Computed values

Calculations on Cs2Sr3I8 (C2/m) with r²SCAN+rVV10 yield a density of 3.67 g cm⁻³, an energy relative to competing phases of 52 meV/atom and a cohesive energy per atom of 3.32 eV per atom.
With r²SCAN, we obtain for orthorhombic ZrTaSb (Pnma) a density of 10.47 g cm⁻³, an energy relative to competing phases of 56 meV/atom, a cohesive energy per atom of 5.87 eV per atom and a DOS at the Fermi level of 0.44 per eV per atom.